khatyrkite (copper dialuminide), Ti dopant on an Al site (Ti_Al) / PBEsol (remark: not checked against measurements) / Ω_rel: -0.7 Å^3 / rate of change of formation energy with (001) in-plane biaxial tensile strain: 13 meV/% / strain coefficient of the formation energy for uniaxial stress along [100], tension positive: 4 meV/%
columbium (space group Im-3m), O interstitial (O_i), lowest-energy site, O coordinated by 6 Nb / r²SCAN (remark: rough, from a coarse k-mesh) / Ω_rel: 7.1 Å^3
CuAl (space group C2/m), Ni dopant on an Al site (Ni_Al), Al site, Wyckoff position 4i, nearest neighbor Cu at 2.50 Å, β = 125° / r²SCAN / relaxation volume in a 240-site supercell: -4.1 Å^3 / d_min(defect–Cu): 2.50 Å / off-center displacement of the Ni defect atom: 0.13 Å / Q_Bader(Ni), defect atom: -0.33 e
HfZrO4 (space group Pc), C on O's site next to interstitial H, an ordered alloy, in its lowest form at each charge / DD-r2SCAN (remark: not checked against measurements) / relaxation volume for q = -1, EF at the VBM: 7.4 Å^3 / defect relaxation volume in charge state -1 at EF = E_CBM: 5.3 Å^3 / ∂E^f/∂ε_biax, (001) plane, tensile ε > 0, q = -1, EF = VBM: -108 meV/% / formation energy strain slope, uniaxial tension ∥ [100], q = -1, EF − E_VBM = 0: -20 meV/%
C (space group Fd-3m), Ni on C's site, in its lowest form at each charge / DD-r2SCAN (remark: the spin is unsure) / relaxation volume ΔV_rel of the 0 charge state: 8.1 Å^3 / rate of change of formation energy with (001) in-plane biaxial tensile strain at charge 0: -423 meV/% / dE_f/dε for uniaxial stress ∥ [110] (ε > 0 in tension, q = 0, min. over orientations): -257 meV/% / highest slope of formation energy vs. tensile strain among defect orientations, uniaxial stress along [110], charge 0: -162 meV/%
Ti2AlC (space group P63/mmc), interstitial B (B_i) diffusion, at the highest saddle for diffusion within the (001) plane, B next to 3 Al and 2 Ti, host Al displaced off the lattice sites / r²SCAN (remark: rough, from a coarse k-mesh) / Ω_rel: -0.2 Å^3
elemental silicon, substitutional Ga (Ga_Si), most stable configuration of each charge state / DD-r2SCAN / relaxation volume for q = -1, EF at the VBM: 2.8 Å^3 / defect relaxation volume in charge state -1 at EF = E_CBM: 5.5 Å^3 / ∂E^f/∂ε_biax, (001) plane, tensile ε > 0, q = -1, EF = VBM: -22 meV/% / formation energy strain slope, uniaxial tension ∥ [110], q = -1, EF − E_VBM = 0: -10 meV/%
rock-salt TaC (space group Fm-3m), Sc on Ta's site / r²SCAN (remark: not checked against measurements) / Ω_rel: 1.4 Å^3 / rate of change of formation energy with (001) in-plane biaxial tensile strain: -47 meV/% / strain coefficient of the formation energy for uniaxial stress along [100], tension positive: -20 meV/%
β-gallium sesquioxide (space group C2/m), Cl interstitial (Cl_i), in the most stable geometry along its diffusion pathway / HSE06 (remark: a rival form or path lies close; not checked against measurements) / relaxation volume for q = -1, EF at the VBM: 17.5 Å^3 / defect relaxation volume in charge state -1 at EF = E_CBM: 10.1 Å^3
alpha-Al2O3 (space group R-3c), Mn on Al's site, in its lowest form at each charge / r²SCAN (remark: not checked against measurements) / relaxation volume for q = +1, EF at the VBM: 1.5 Å^3 / defect relaxation volume in charge state +1 at EF = E_CBM: 9.5 Å^3
o-hafnium(IV) oxide (space group Pca21), Sn interstitial (Sn_i), in the most stable geometry along its diffusion pathway / HSE06 (remark: a rival form or path lies close; not checked against measurements) / relaxation volume ΔV_rel of the 0 charge state: 29.2 Å^3
zinc-blende ZnS (space group F-43m), P interstitial (P_i), in the most stable geometry along its diffusion pathway / PBEsol (remark: a rival form or path lies close; not checked against measurements) / relaxation volume for q = -1, EF at the VBM: 20.3 Å^3 / defect relaxation volume in charge state -1 at EF = E_CBM: 11.6 Å^3
carborundum (space group P63mc), substitutional S on the Si site at the (4,4) quadruple Shockley stacking fault on the (0001) plane, 4H stacking, Zhdanov indices ordered towards the Si face, total charge 0 e / r2SCAN (VASP) / relaxation volume Ω_rel in the bulk-like region distant from the fault: 3.9 Å^3
α-quartz silicon(IV) oxide (space group P3221), B interstitial (B_i), most stable configuration of each charge state / DD-r2SCAN (remark: not checked against measurements) / relaxation volume for q = +1, EF at the VBM: 21.1 Å^3 / defect relaxation volume in charge state +1 at EF = E_CBM: 41.7 Å^3 / ∂E^f/∂ε_biax, (001) plane, tensile ε > 0, q = +1, EF = VBM: -58 meV/% / lowest slope of formation energy vs. tensile strain among defect orientations, uniaxial stress along [100], charge +1, Fermi level at the valence band maximum: -130 meV/% / formation energy change per unit tensile strain under [100] uniaxial stress, highest value over orientations, q = +1, EF at the valence band maximum: 35 meV/%
MgO (space group Fm-3m), interstitial Ge, in the lowest form on its migration path / PBEsol (remark: not checked against measurements) / relaxation volume ΔV_rel of the 0 charge state: 37.1 Å^3
wurtzite ZnO (space group P63mc), Mn on Zn's site, in its lowest form at each charge / r²SCAN (remark: not checked against measurements) / relaxation volume for q = +1, EF at the VBM: 2.3 Å^3 / defect relaxation volume in charge state +1 at EF = E_CBM: 4.0 Å^3 / ∂E^f/∂ε_biax, (001) plane, tensile ε > 0, q = +1, EF = VBM: -40 meV/% / lowest slope of formation energy vs. tensile strain among defect orientations, uniaxial stress along [100], charge +1, Fermi level at the valence band maximum: -41 meV/% / formation energy change per unit tensile strain under [100] uniaxial stress, highest value over orientations, q = +1, EF at the valence band maximum: 5 meV/%
nickel monoaluminide (space group Pm-3m), vanadium dopant on a Ni site / r²SCAN / relaxation volume in a 216-site supercell: 6.7 Å^3 / d_min(defect–Al): 2.56 Å / Q_Bader(V), defect atom: 0.03 e / on-site magnetic moment of the V point defect, component along the net moment of the supercell: 2.00 Bohr magnetons
aluminium (space group Fm-3m), substitutional Zr solute on the Al site at a coherent (111) twin boundary / r2SCAN (VASP) / relaxation volume Ω_rel in the bulk-like region distant from the fault: 9.4 Å^3
beta-trisilicon tetranitride, Nb dopant on a Si site (Nb_Si), most stable configuration of each charge state / DD-r2SCAN (remark: not checked against measurements) / relaxation volume for q = +1, EF at the VBM: 9.0 Å^3 / defect relaxation volume in charge state +1 at EF = E_CBM: 11.2 Å^3 / ∂E^f/∂ε_biax, (001) plane, tensile ε > 0, q = +1, EF = VBM: -194 meV/% / lowest slope of formation energy vs. tensile strain among defect orientations, uniaxial stress along [100], charge +1, Fermi level at the valence band maximum: -95 meV/% / formation energy change per unit tensile strain under [100] uniaxial stress, highest value over orientations, q = +1, EF at the valence band maximum: -29 meV/%
rhombohedral LaAlO3 (space group R-3c), vacancy of O next to a vacancy of O, in its lowest form at each charge / HSE06 (remark: rough, as the host's stress is far from linear; a doubtful electronic state; not checked against measurements) / relaxation volume for q = +2, EF at the VBM: 0.0 Å^3 / defect relaxation volume in charge state +2 at EF = E_CBM: -2.9 Å^3 / ∂E^f/∂ε_biax, (001) plane, tensile ε > 0, q = +2, EF = VBM: 27 meV/% / lowest slope of formation energy vs. tensile strain among defect orientations, uniaxial stress along [100], charge +2, Fermi level at the valence band maximum: -20 meV/% / formation energy change per unit tensile strain under [100] uniaxial stress, highest value over orientations, q = +2, EF at the valence band maximum: 38 meV/%
theta-TaN (space group P-6m2), interstitial H, in the lowest form on its migration path / r²SCAN (remark: a doubtful electronic state; not checked against measurements) / Ω_rel: 2.4 Å^3
OsAl (space group Pm-3m), H bound to the Os vacancy, H coordinated by 1 Os and 4 Al / r²SCAN (remark: rough, from a coarse k-mesh) / Ω_rel: -0.7 Å^3
zinc-blende BN, copper at the boron position, lowest-energy configuration for each charge state / HSE06 (remark: not checked against measurements) / relaxation volume ΔV_rel of the 0 charge state: 8.7 Å^3 / lowest (most negative or least positive) strain derivative of the formation energy among defect orientations, (001) biaxial tension, q = 0: -389 meV/% / maximum dE_f/dε over defect orientations for biaxial tensile strain in the (001) plane, charge state 0: -318 meV/% / dE_f/dε for uniaxial stress ∥ [110] (ε > 0 in tension, q = 0, min. over orientations): -254 meV/% / highest slope of formation energy vs. tensile strain among defect orientations, uniaxial stress along [110], charge 0: -139 meV/%
Al3Hf (space group I4/mmm), Hf substituting for Al and paired with an Al self-interstitial, lowest-energy structure identified, Al3Ti-type (D0_22) host / r²SCAN / relaxation volume in a 108-site supercell: 24.6 Å^3